First-principles data

- the gas-phase dissociative electron attachment e⁻ + YCl2(SMe) → YCl2 + SMe⁻: B2GP-PLYP-D3(BJ)//ωB97X-D3(BJ) (remark: not checked against measurements) thermochemical threshold at 0 K 2.00 eV
- tetragonal rutile SnO2, cerium substitutional on tin: DFT (r2SCAN) Bader charge of the Ce atom in charge state 0 2.45 e
- gaseous As(SiH3), name: (silyl)arsenic: PBE0-D3(BJ)//ωB97X-D3(BJ) (remark: not checked against measurements) vertical ionisation energy (VIE) 9.17 eV, adiabatic ionization potential with rearrangement of the cation 8.27 eV, EA_vert 1.41 eV, AEA 1.55 eV, VDE of the anion 1.64 eV
- vacancy-compensated Er-doped Pca2₁ Hf0.5Zr0.5O2, Er on 6.25% of cation sites and vacancies on 1.56% of O sites, (111) film, εxx = εyy = -2%, single SQS cell (Hf15Zr15Er2O63): r2SCAN+rVV10 average transverse effective charge Z*T of Er 3.93 e, average transverse effective charge Z*T of Hf 5.21 e, average transverse effective charge Z*T of Zr 5.30 e, average transverse effective charge Z*T of O -2.63 e
- amorphous Ga2O3, O atom (of a hydroxyl; neighbours Ga at 1.85 Å (which has 4 O), Ga at 1.94 Å (5 O); H at 1.008 Å; 1.01 Å from the defect) at interstitial H (charge +1; as a hydroxyl; nearest metals Ga at 2.2 Å, Ga at 2.3 Å, Ga at 2.6 Å, Ga at 2.9 Å and Ga at 2.9 Å): DFT (r2SCAN) (remark: such values missed their lab check; a learned potential made the glass; includes a lasting rearrangement of the glass) NQCC C_Q for ¹⁷O 4.69 MHz, quadrupolar asymmetry parameter ηQ 0.61
- Si(100)-(2×1), with one Cl on each dimer atom, then modified (Cl replaced by F: 6.8 per nm²), recoil ejection of SiF from the surface, kick along the outward normal to the group SiF as a whole, which has 3 Si-Si bonds to the surface and whose Si lies 1.51 Å below the highest atom, 1.18 nm² cell at 0 K: RPBE on r2SCAN geometries (remark: the same calculation in r2SCAN missed its lab check on differences between elements' cohesive energies) energy to remove a neutral SiF fragment to infinity without any relaxation 5.46 eV
- pristine MgO (100) facet, surface Mg atom (bonded to 5 O, and to F of the adsorbate; 2.2 Å below the adsorbate-free surface's top heavy atom) beside reacted CF2 (split into CO (with O from the slab, on Mg) and 2 × F (on Mg)), adsorption density 0.71 nm⁻²: r2SCAN ΔSCF on r2SCAN+rVV10 geometries (remark: its lab check passed, but had no case like this; its calibration, in a metal, may not carry over; other products may be lower) Mg 2p3/2 core ionization energy (relative to the vacuum level of the surface with no adsorbate, calibrated using one experimental peak) 53.46 eV
- amorphous oxide with a metal composition of In:Ga:Zn = 10:1:1, In atom (with a share of the trapped electrons; neighbours O at 2.10, 2.19, 2.30, 2.37 and 2.59 Å; nearest metal In at 2.90 Å; 1.7 Å from the defect) at an O vacancy (charge 0; the missing O was bonded to 2 In and 1 Ga; nearest metals In at 1.7 Å, In at 1.8 Å, Ga at 2.2 Å, In at 3.6 Å and Zn at 3.8 Å): LAK ΔSCF on r2SCAN geometries (remark: not checked against measurements; a learned potential made the glass; it may ionize in a larger cell) XPS chemical shift ΔEb of the In 3d level relative to its mean in the defect-free film -0.65 eV
- cubic Al (space group Fm-3m), Ti on one Al site paired with S displaced from the center of a second, vacant Al site, supercell of 108 sites, pair distance 2.47 Å, ideal sites 2.82 Å apart, 2 shared host neighbours, S with 3 neighbouring Al: DFT (r2SCAN) (remark: this method missed its lab check on indium's pairs in Cu and Ag; may include binding to the vacancy beside S; the interaction reaches far, so further shells and periodic images may matter) Eb (positive if bound) 0.241 eV
- the aqueous cleavage of the Si-C bond of Si(CH3)2(OH)-CH3 (a cluster model of a low-k organosilicate) by OH⁻, 3 further explicit waters, etchant at 1 mol/L, an alternative to the lowest path found, associative path: DLPNO-CCSD(T)/CBS//B3LYP-D4 plus ωB97M-V/SMD solvation (remark: this method missed its lab check) Gibbs energy of activation at 25 °C taken as the largest increase from the reactants or any preceding minimum 148.3 kJ mol⁻¹
- the reaction IrF6* → IrF5* + F* on Si-terminated IrSi(011) (axes b < a < c): optB88-vdW//rev-vdW-DF2 (remark: this method puts whole depositions too far uphill) energy change of the surface reaction, each species adsorbed on its own -2.60 eV
- beryllium–barium neutral-atom pair in isolation, zero of energy at infinitely separated atoms, lowest electronic state obtained: scalar-relativistic CCSD(T) (remark: not checked against measurements; less sure, as one determinant describes the pair poorly) interatomic potential at 2 Å 2.961 eV
- unsupported 4-cation-layer (011) slab cleaved from ferroelectric o-HfO2 (Pca21), polar c axis, 37 Å² surface cell with 3 H2O adsorbed per face and 1 H⁺ moved from the P+ face to the P− face: r2SCAN+rVV10 (remark: not checked against measurements) layer-averaged cation Bader charge (cation layer 1, numbered from the positive face of the polarisation) 2.66 e, layer-averaged cation Bader charge (cation layer 2, numbered from the positive face of the polarisation) 2.67 e, layer-averaged cation Bader charge (cation layer 3, numbered from the positive face of the polarisation) 2.66 e, layer-averaged cation Bader charge (cation layer 4, numbered from the positive face of the polarisation) 2.65 e
- HfO2 in the antipolar Pbca structure, dual-substituted on the cation sublattice with 6.25% Al and 6.25% Ta, fully relaxed Hf28Al2Ta2O64 supercell, one special quasi-random structure: HSE06 on r2SCAN+rVV10 geometries (remark: not checked against measurements) calculated bandgap energy (counting any defect levels) 5.34 eV
- a-Al2O3/a-SiO2 stack, Al atom (bonded to 4 O at 1.74 to 1.77 Å; 5.4 Å into the amorphous Al2O3 from the interface) in a stack: HSE06 ΔSCF (remark: atoms' shifts narrowly missed their lab check; one small model of the interface; the frozen core made Al's shifts 12% off in test molecules) aluminum 2p binding energy minus its average over the interior of the amorphous Al2O3 layer -0.63 eV
- gas-phase reaction GaH2(SH) → GaH + H2S: transition-state theory on PBE0-D3(BJ) (remark: not checked against measurements) log10 k∞ (s⁻¹) at 200 °C -10.6, log10 k∞ (s⁻¹) at 300 °C -6.3, log10 k∞ (s⁻¹) at 400 °C -3.3
- F-for-O substitution in amorphous Ga-Zn oxide with 1 Ga to every 2 Zn, O site whose first shell was Zn at 1.90, 1.92, 1.95 and 2.04 Å, electron chemical potential at the CBM, atomic chemical potentials set by ½F2 and ½O2: hybrid DFT (HSE06) (remark: a learned potential made the glass; not checked against measurements; one site in one model; the ion has left its site, so it's more like an interstitial near a neutral vacancy) formation energy in charge state -1 0.04 eV
- polar dissociation of an isolated MoO2Cl2(OH2) molecule to MoOCl2(OH2)⁺ and O⁻ by electron impact: ωB97M-V//ωB97X-D3(BJ) (remark: not checked against measurements) thermochemical threshold at 0 K 11.93 eV
- perovskite (BaTiO3)_8 containing 3 substitutional Ca at Ba positions, one quasi-random cell, stress-free, space group Pmm2, pseudocubic axes a ≤ b ≤ c, single domain at 0 K and fixed strain: r2SCAN+rVV10 with PBEsol's Born charges and ε∞ (remark: this method missed its lab check; the perovskite cell's tilts and polarity may come from its cation order; the cell is polar, so this may be a frozen ferroelectric's response) average static permittivity ⟨εs⟩ 139, static dielectric constant ε0 in the a direction 200, static dielectric constant along b 192, static permittivity parallel to the c axis 26.3
- hexagonal La2O3 (space group P-3m1), lanthanum-vacancy-assisted migration of lanthanum-site iron, path: the lowest for long-range travel within one plane, charge -3: DFT (r2SCAN) (remark: a rival form or path lies close; the supercell may bias an open shell's anisotropy; not checked against measurements) lowest eigenvalue of the saddle-point elastic dipole tensor relative to the orientation-averaged ground state (positive for lattice expansion) -3.7 eV, intermediate principal component of the activation elastic dipole, saddle point minus orientation-averaged ground state (positive if it expands the crystal) 2.1 eV, max. principal value of the migration dipole tensor, transition state minus orientational average of the ground state (> 0 for expansion) 10.5 eV
- cubic Mo (space group Im-3m), Br_i migration: PBEsol on rescaled r2SCAN geometries (remark: not checked against measurements; the small cell strains the interstitial, raising its energy; the small cell strains the saddle, raising its energy) activation barrier for 3D migration neglecting zero-point vibrational energy 0.05 eV, 3D diffusion barrier with r2SCAN zero-point correction 0.04 eV
- gaseous ReO2Cl3, name: trichlorodioxorhenium: B2GP-PLYP-D3(BJ)//ωB97X-D3(BJ) (remark: not checked against measurements; spin-contaminated) vertical ionisation energy (VIE) 11.31 eV
- gas-phase reaction SbCl2(OMe) → SbCl2 + OMe: a collision-limit estimate on PBE0-D3(BJ) (remark: not checked against measurements) upper bound on log10(k∞/s⁻¹) at 200 °C -12.9, upper bound on log10(k∞/s⁻¹) at 300 °C -7.4, upper bound on log10(k∞/s⁻¹) at 400 °C -3.5
- orthorhombic Ru2Si (space group Pnma), chlorine substitutional on silicon: DFT (r2SCAN) (remark: not checked against measurements) ΔEf relative to the most stable Cl site (Ru-rich limit set by E_f = 0 for a native defect) 0.00 eV, ΔEf relative to the most stable Cl site (Si-rich limit set by E_f = 0 for a native defect) 1.19 eV, formation energy above that of the most favorable Cl site, for chemical potentials at the middle of their allowed range 0.15 eV
- quartz (SiO2) (space group P3221), carbon substitutional on oxygen, charge -1, spin 1/2, about C1 symmetry, nucleus: O with 2 Si at 1.59 to 1.64 Å, 2.81 Å from the atom with the most spin: r2SCAN on HSE06 geometries (remark: in a test radical the isotropic part was over 25% off the all-electron value) ¹⁷O hyperfine coupling (Axx + Ayy + Azz)/3 -6.03 MHz, ¹⁷O axial hyperfine parameter b with A∥ = a + 2b -1.34 MHz
- organosilicate glass (SiCOH) with two methyl groups to three Si (modelled as Si27C18O45H54), reaction Si-CH3 + H2O → Si-OH + CH4 of one molecule with one Si-CH3 bond, at one 1.83 Å bond picked for a low transition state, with the attacked Si bonded to 3 O and 1 C, and the leaving C to 3 H and 1 Si at angles of 111°, 111° and 111° to the bond, in the product: r2SCAN+rVV10 (remark: the glass is a bond-switching model) QTAIM charge of the attacked Si center 3.27 e, Bader charge on the O atom of the molecule -1.46 e
- Ti-doped layered hexagonal GaN with charge-compensating cation vacancies (Ti on 12.5%, vacancies on 4.17% of cation sites), layers held flat, fully relaxed Ga40Ti6N48 supercell, one special quasi-random structure: r2SCAN+rVV10 effective coordination number (ECN) of Ga 3.7, average bond length of Ga 1.952 angstrom, effective coordination number (ECN) of Ti 4.1, average bond length of Ti 1.956 angstrom, effective coordination number (ECN) of N 3.7, average bond length of N 1.954 angstrom
- a-InGaZnO4 with a surface OH coverage of 6.9 per nm², tricarbonyl(trimethylenemethane)ruthenium adsorbed on a full inhibitor layer of butanethiol (bound by BuSH + OH* → C4H9S* + H2O; 5.2 per nm²), A = 1.16 nm², P = 10 Pa: transition-state theory on r2SCAN+rVV10 (remark: not checked against measurements; one patch of a glass that a learned potential made; the slab has a lower form; with estimated vibrations) log10(θ) at adsorption-desorption equilibrium for the intact molecule, 250 °C, reactions ignored -9.2
- first transition state in the aqueous cleavage of the Ge-Ge bond of Ge(GeH3)(OH)2-GeH3 (a cluster model of germanium) by HF with HCl, 3 further explicit waters, etchant at 1 mol/L, its parts already together, associative path; at this point: Ge-F forms and 3 H transfers: B3LYP-D4/C-PCM length of the Ge–Ge bond to the leaving group 2.444 angstrom, imaginary frequency magnitude 160 cm⁻¹, bond-forming Ge–F distance 2.343 angstrom, ∠(incoming group···central atom–leaving group) 82 deg
- N substituting for O together with added F near the amorphous SiO2/amorphous InGaZnO4 interface (structural model 2), 1.5 Å from interface 1 on the amorphous InGaZnO4 side: hybrid DFT (HSE06) (remark: one site in one model) integrated spin density in charge state +2 2 μB, largest Hirshfeld-projected spin on any one atom, an N atom, charge state +2 1.03 μB
- second saddle point on the path by which HF and H3O⁺ together cleave the Si–O bond of the SiO2 model compound SiF3-OSi(OSiH3)3 in water, 3 further explicit waters, etchant at 1 mol/L, its parts already together, associative path; at this point: Si-O forms: B3LYP-D4/C-PCM Si(central)–O(leaving) bond length 1.718 angstrom, imaginary frequency magnitude 54 cm⁻¹, bond-forming Si–O distance 2.869 angstrom, ∠(incoming group···central atom–leaving group) 73 deg
- elementary step SiF2N(CH3)2* + * → N(CH3)2* + SiF2* on Si-terminated Mo3Si(110): harmonic transition-state theory on optB88-vdW//rev-vdW-DF2 (remark: the same calculation in rev-vdW-DF2 missed its lab check on barriers) log10(kf/s⁻¹) at 200 °C 4.3, log10(kf/s⁻¹) at 300 °C 5.9, log10(kf/s⁻¹) at 400 °C 7.1, base-10 logarithm of the per-site reverse rate constant in s⁻¹ at 300 °C and unit coverages 11.0